First-principles data

LaYSe3 in Pnma
functional: PBEsol
static dielectric constant κ: 21.4

CaZrHf$_{2}$O$_{7}$ (calcium zirconium hafnium oxide) in C2
functional: PBEsol
static dielectric constant κ: 11.8

TlScLi$_{2}$S$_{2}$Se$_{2}$ in P1
functional: PBEsol
static dielectric constant κ: 10.5

Ca3SSe2 in P-3m1
functional: PBEsol
static dielectric constant κ: 11.9